Computed values

Calculations on MnTi7O16 [P2/m] with r2SCAN yield a mass per unit volume of 4.36 g/cm^3, an energy above the convex hull of competing phases of 19 meV/atom and a cohesive energy E_c of 6.54 eV atom⁻¹.
With r2SCAN+rVV10, we obtain for AgSr4Na3Te4F4 [P-42m, tetragonal] a mass per unit volume of 4.87 g/cm^3 and a cohesive energy E_c of 4.14 eV atom⁻¹.